monoclinic O₆PbSr₂Ti (C2/m, #12) / PBEsol / lowest optical phonon at the zone centre (negative if imaginary): 77.12 cm⁻¹ / mean electronic relative permittivity: 5.872 / long-wavelength refractive index (mean over directions): 2.423
tetragonal AgLaOSe (P4/nmm, #129), ε_[001] = +2%, uniaxial / PBEsol / lowest optical phonon at the zone centre (negative if imaginary): 43.07 cm⁻¹
trigonal K₃LuO₈Ta₂ (P3̄m1, #164), with the lattice vectors of K₃LuV₂O₈ / r2SCAN+D3(BJ)-ATM / lowest optical phonon at the zone centre (negative if imaginary): -58.58 cm⁻¹ / mean electronic relative permittivity: 3.187 / long-wavelength refractive index (mean over directions): 1.785 / birefringence (extraordinary less ordinary index): 0.060
triclinic Hf₃S₂Se₃Te (P1, #1) / rVV10 / lowest optical phonon at the zone centre (negative if imaginary): 50.95 cm⁻¹